We ran a hydrogen-like model (on r²SCAN's band mass) on a Tl interstitial defect (Tlᵢ) in InS in I4/mmm (remark: a hydrogen-like estimate) and found that its DD-RSH-CAM donor transition level below the conduction band minimum is 0.00 eV.

When a Se interstitial defect (Seᵢ) in HgCdTe₂ in P4̄m2 is calculated with the study of a defect in DD-RSH-CAM (with r²SCAN+rVV10's lattice and size correction), the DD-RSH-CAM donor transition level below the conduction band minimum is 0.69 eV and the DD-RSH-CAM energy separation between the deepest defect level and the nearer of the VBM and CBM is 0.27 eV.

We ran the study of a defect in DD-RSH-CAM (with r²SCAN's lattice and size correction) on a Te interstitial defect (Teᵢ) in Zn₄SeS₃ in R3m and found that its DD-RSH-CAM donor transition level below the conduction band minimum is 2.07 eV, its DD-RSH-CAM acceptor ionisation energy of the defect, measured from the valence band edge is 2.94 eV and its DD-RSH-CAM energy separation between the deepest defect level and the nearer of the VBM and CBM is 1.21 eV.

When Se on Zn's site in Cd3ZnSe4 in P-43m is calculated with the study of a defect in DD-RSH-CAM (with r²SCAN+rVV10's lattice and size correction), the DD-RSH-CAM donor transition level below the conduction band minimum is 1.45 eV, the DD-RSH-CAM acceptor ionisation energy of the defect, measured from the valence band edge is 2.07 eV and the DD-RSH-CAM energy separation between the deepest defect level and the nearer of the VBM and CBM is 0.77 eV.